Simulation summary

transition-state theory on optB88-vdW//r2SCAN+rVV10 gives the reaction HfCl4 → HfCl3* + Cl* on non-crystalline HfO2 with an areal fluorine density of 6.7 atoms nm⁻² (in-plane cell area 1.19 nm², pressure of the gas 10 Pa) (remark: r2SCAN+rVV10 missed its lab check on sticking probabilities; a lower path may exist; an unconfirmed saddle; one patch of a glass that a learned potential made; the saddle may be that of another motion; the slab has a lower form; with estimated vibrations) a log10 of the reverse rate constant in s⁻¹ (250 °C) of 7.6. transition-state theory on rev-vdW-DF2//r2SCAN+rVV10 gives the reaction [C6H6N]* + RuCpEt(CO)2 → [C6H6N]Ru(C5H5)Et(CO)* + CO (RuCpEt(CO)2 = dicarbonyl(cyclopentadienyl)(ethyl)ruthenium) at a full inhibitor layer of aniline (bound by aniline → C6H6N* + ½ H2; 4.5 per nm²), less one molecule per cell, on clean TiN(100) (in-plane cell area 1.78 nm², pressure of the gas 10 Pa) (remark: not checked against measurements; from a constrained structure, not a true saddle; the final products' energy is unknown; with estimated vibrations) a log10 of the net rate per site in s⁻¹, ignoring competing reactions (150 °C) of -34.4, a log10 of the net rate per site in s⁻¹, ignoring competing reactions (250 °C) of -28.2 and a log10 of the net rate per site in s⁻¹, ignoring competing reactions (350 °C) of -24.0. rev-vdW-DF2//r2SCAN+rVV10 predicts that the reaction O-H* + Y(MeCp)3 → O-Y(MeCp)2* + MeCpH (Y(MeCp)3 = tris(methylcyclopentadienyl)yttrium) on amorphous SiO2 surface bearing 4.1 OH groups per nm² (in-plane cell area 1.45 nm²) (remark: not checked against measurements; one patch of a glass that a learned potential made; the slab has a lower form) has a reaction energy (from the separated reactants to the adsorbed products) of -1.60 eV, a reaction energy (from the separated reactants to the separated products) of -0.77 eV, a reaction energy (from the separated reactants to the separated products, with the surface annealed) of -1.30 eV and a desorption energy of the gaseous product of 0.83 eV.